Task: estimate the HSE06 result for O vacancy near the amorphous SiO<sub>2</sub>/amorphous InGaZnO<sub>4</sub> interface (2.2 Å into the a-InGaZnO<sub>4</sub> from interface 2) (remark: one site in one model; one charge is only metastable; the glass itself may hold the carrier; includes a wider rearrangement of the stack; an unsure charge correction; a lower structure may be missing; this method missed its lab check).
Answer: defect level (+2/+1) above E<sub>V</sub> of a-InGaZnO<sub>4</sub> 3.51 eV and defect level (+2/0) above E<sub>V</sub> of a-InGaZnO<sub>4</sub> 2.80 eV

Task: estimate the HSE06 result for carbon substituting for oxygen together with added hydrogen near the amorphous Al<sub>2</sub>O<sub>3</sub>/amorphous InGaZnO<sub>4</sub> interface (6.3 Å into the a-InGaZnO<sub>4</sub> from interface 2) (remark: one site in one model; a metastable level; the glass itself may hold the carrier; includes a wider rearrangement of the stack; its depth differs with its charge; this method missed its lab check).
Answer: defect level (+3/+2) above E<sub>V</sub> of a-InGaZnO<sub>4</sub> 1.92 eV and defect level (+2/+1) above E<sub>V</sub> of a-InGaZnO<sub>4</sub> 1.80 eV

Task: estimate the TASK result for interstitial O atom in the vicinity of the a-HfO<sub>2</sub>/a-InGaZnO<sub>4</sub> interface (1.1 Å into the amorphous HfO2 from interface 2, bonded to 1 Hf + 1 O + 1 Zn at charge +2, bonded to 3 Hf at charge -2) (remark: one site in one model; a metastable level in HSE06; the same calculation in HSE06 missed its lab check).
Answer: defect level (0/-1) above E<sub>V</sub> of a-InGaZnO<sub>4</sub> 1.85 eV